[HSE] gallium nitride (GaN), (Fe_{Ga} + O_{N}) complex, charge +1, spin 5/2, about Cs symmetry, nucleus: Ga with 4 N at 1.94 to 1.95 Å, 3.2 Å from the atom with the most spin, mean of 2 alike (remark: the isotropic part lacks core polarization): ⁶⁹Ga principal hyperfine coupling constant (smallest in magnitude) = 5.01 MHz, ⁶⁹Ga principal hyperfine coupling constant (second largest in magnitude) = 5.78 MHz, ⁶⁹Ga principal hyperfine coupling constant (largest in magnitude) = 8.87 MHz
[HSE] gallium phosphide (GaP), (O_{P} + Si_{Ga}) complex, charge +1, spin 1/2, about Cs symmetry, nucleus: Ga with 4 P at 2.36 to 2.37 Å, 3.78 Å from the atom with the most spin, mean of 2 alike (remark: this charge is never the stable one; the isotropic part lacks core polarization): ⁶⁹Ga principal hyperfine coupling constant (smallest in magnitude) = 68.6 MHz, ⁶⁹Ga principal hyperfine coupling constant (second largest in magnitude) = 69.9 MHz, ⁶⁹Ga principal hyperfine coupling constant (largest in magnitude) = 80.2 MHz
[HSE] beta-gallium oxide (C2/m, no. 12), (Fe_{Ga} + S_{O}) complex, charge +2, spin 5/2, on the O site with 3 Ga at a mean 1.91 Å and the Ga site with 6 O at a mean 2.00 Å, about C1 symmetry, nucleus: Ga with 4 O at 1.84 to 1.86 Å, 3.37 Å from the atom with the most spin (remark: the isotropic part lacks core polarization): ⁶⁹Ga principal hyperfine coupling constant (smallest in magnitude) = 5.74 MHz, ⁶⁹Ga principal hyperfine coupling constant (second largest in magnitude) = 6.26 MHz, ⁶⁹Ga principal hyperfine coupling constant (largest in magnitude) = 8.58 MHz